Simulation summary

gaseous PbMe2, name: dimethyllead / ωB97M-V//ωB97X-D3(BJ) / Pb 6p weight in the hole orbital created by vertical ionization: 40 % / C 2p weight in the hole orbital created by vertical ionization: 34 % / Pb 6s weight in the hole orbital created by vertical ionization: 16 % / H 1s weight in the hole orbital created by vertical ionization: 5 % / root-mean-square orbital radius r_rms of the electron removed by vertical ionization: 2.0 angstrom